Calculated properties

PBEsol on HSE06 geometries predicts that Vac_{O}-Ag_{Zn} in O1 Zn1 (charge +2, spin 1/2, about Cs symmetry, nucleus: Ag with 3 O at 2.04 to 2.13 Å, part of the defect and with the most spin) (remark: transition-metal guests' couplings missed their lab check; the orbital term is left out, and may be large) has an a_iso(¹⁰⁷Ag) of 5.58 MHz and an anisotropic ¹⁰⁷Ag hyperfine constant b (A∥ = a + 2b) of 20.2 MHz.